Calculated properties

1. rhombohedral lithium scandium fluoride (LiScF4) [R-3m, no. 166]: DFT (PBE) length of lattice vector a 3.718 Å, cell parameter along the c axis 17.25 Å, crystallographic density Dx 3.085 g cm⁻³, mean NN distance 2.120 Å, d_min(Sc–first shell) 1.994 Å, maximum first-shell Sc–neighbour separation r_max 2.208 Å